First-principles data

r²SCAN on r²SCAN+rVV10 geometries predicts that a vacuum-separated ZrO<sub>2</sub> (100) slab containing 2 cation planes and constructed from the non-centrosymmetric orthorhombic structure (space group Pca2_1) (polar c axis, optimized in-plane lattice constants, as-cut surface areas used, unpassivated) (remark: not checked against measurements) has an energy of the crystal that it was cut from relative to the bulk monoclinic (P21/c) phase of 50.0 meV per cation.
LDA on r²SCAN+rVV10 geometries gives a free-standing (101) film of 3 cation layers cut from tetragonal (P42/nmc) Hf0.5Zr0.5O2 (indexed on a 3.6 × 3.6 × 5.2 Å cell, Hf and Zr in alternate planes, bare) (remark: not checked against measurements) an energy of the crystal that it was cut from relative to the bulk monoclinic (P21/c) phase of 84.7 meV per cation.
r²SCAN+rVV10 gives a free-standing (110) film of 8 cation layers cut from polar orthorhombic (Pca21) HfO2 (polar axis c, with 3 × (O replaced by 2 F) on each face per 36 Å² cell) (remark: not checked against measurements) an energy of the crystal that it was cut from relative to the bulk monoclinic (P21/c) phase of 44.8 meV per cation.